Simulation summary

r2SCAN+rVV10 gives BaAg3Bi2 (C2/m, #12) a Ba-site V_zz of -0.95 ×10²¹ V/m², a (V_xx − V_yy)/V_zz at the Ba site of 0.17, an absolute value of eQV_zz/h at the barium nucleus of 5.44 MHz and a Ba NQR frequency ν_NQR (highest line) of 2.73 MHz.

r2SCAN+rVV10 predicts that CeNI (P4/nmm) has an energy separation ΔE to the next valence band of 0.00 eV.

r2SCAN+rVV10 gives Rb2MnCrS4 (Fddd) a hole effective mass along the a axis of 1.6 m_0, a hole effective mass along [001] of 5.0 m_0 and a m_h* (∥ b) of 6.7 m_0.

r²SCAN predicts that Ba2Ir3Al9 (Cmcm, #63) has a mean imaginary part of the interband dielectric function from 800 to 2500 nm of 20.

r2SCAN+rVV10 gives Rb3LiU2Te6 (C2/m, #12) a site-resolved magnetic moment (U) of 2.23 Bohr magnetons.

r²SCAN predicts that L10 iron palladium has a shear modulus of elasticity of 73.0 GPa, a Young's modulus of 193 GPa, a Poisson ratio (ν) of 0.32, a calculated density of 9.84 g/cm3, a bulk modulus B of 179 GPa and an elastic anisotropy index Aᵁ of 0.96.

HSE predicts that SrSnSe2 (P21/m) has a calculated band-gap energy of 0.9 eV.

r2SCAN+rVV10 gives AuInSnSe3 (Cmcm, #63) a 11 component of the elastic stiffness tensor in Voigt notation of 78.2 GPa, a 12 component of the elastic stiffness tensor in Voigt notation of 26.8 GPa, a 13 component of the elastic stiffness tensor in Voigt notation of 35.7 GPa, a 22 component of the elastic stiffness tensor in Voigt notation of 48.3 GPa, a 23 component of the elastic stiffness tensor in Voigt notation of 36.9 GPa and a 33 component of the elastic stiffness tensor in Voigt notation of 145 GPa.

r²SCAN predicts that MgZnS2 (Cm, #8) has a 44 component of the elastic stiffness tensor in Voigt notation of 32.5 GPa, a 55 component of the elastic stiffness tensor in Voigt notation of 28.7 GPa, a 66 component of the elastic stiffness tensor in Voigt notation of 19.3 GPa, a 15 component of the elastic stiffness tensor in Voigt notation of 3.7 GPa, a 25 component of the elastic stiffness tensor in Voigt notation of 9.1 GPa and a 35 component of the elastic stiffness tensor in Voigt notation of -12.3 GPa.

r2SCAN+U predicts that Ca3V2Si3O12 (P-1, #2) has a magnetic polarization J of 0.21 T.

r²SCAN gives YMg5Au6 (P2/m, #10) an interband imaginary permittivity ε″ at 3 eV of 4.3 and an interband imaginary permittivity ε″ at 5 eV of 3.8.

r2SCAN+U predicts that LiV3O3F7 (P1) has a volume per atom of 12 Å³ per atom.